the study of doping limits (r2SCAN+rVV10, against HSE06's band edges) predicts that Be2GeSiN4 in Pc has a VBM-referenced Fermi energy at the hole-doping limit of 1.35 eV and an upper limit of the Fermi level under n-type doping, measured down from the CBM of 2.69 eV. the study of doping limits (r2SCAN, against HSE06's band edges) predicts that rhombohedral barium metatitanate has a VBM-referenced Fermi energy at the hole-doping limit of 1.06 eV, an upper limit of the Fermi level under n-type doping, measured down from the CBM of -0.58 eV and a lower of the two doping limits, each measured into the gap from its band edge of -0.58 eV. the study of doping limits (r2SCAN, against HSE06's band edges) predicts that Ca3GeBr2 in C2/m has a VBM-referenced Fermi energy at the hole-doping limit of -0.12 eV. the study of doping limits (r2SCAN, against HSE06's band edges) predicts that zinc indate in P4122 has a VBM-referenced Fermi energy at the hole-doping limit of 2.10 eV. the study of doping limits (r2SCAN, against HSE06's band edges) predicts that SrAlSiN3 in Cc has a VBM-referenced Fermi energy at the hole-doping limit of 0.78 eV and an upper limit of the Fermi level under n-type doping, measured down from the CBM of 1.53 eV. the study of doping limits (r2SCAN+rVV10, against HSE06's band edges) gives Ag2MgSnS4 in I-42m a VBM-referenced Fermi energy at the hole-doping limit of 0.29 eV and an upper limit of the Fermi level under n-type doping, measured down from the CBM of 0.52 eV. the study of doping limits (r2SCAN+rVV10, against HSE06's band edges) predicts that Rb2TeSe4 in C2/m has a VBM-referenced Fermi energy at the hole-doping limit of -0.31 eV. the study of doping limits (r2SCAN, against HSE06's band edges) predicts that AuSiP in R3m has a VBM-referenced Fermi energy at the hole-doping limit of 0.33 eV.